DFT results

| compound | space group | system | theory | remark | ¹¹B isotropic HFCC [MHz] | ¹¹B anisotropic hyperfine constant b (A∥ = a + 2b) [MHz] |
|---|---|---|---|---|---|---|
| h-BN | P6₃/mmc, no. 194 | C substituting for N, at the measured lattice, charge 0, spin 1/2, about D3h symmetry, nucleus: B with 3 N at 1.44 to 1.46 Å, 2.9 Å from the atom with the most spin, mean of 3 alike | r2SCAN on HSE06 geometries | in a test radical the isotropic part was over 25% off the all-electron value | -1.56 | -0.47 |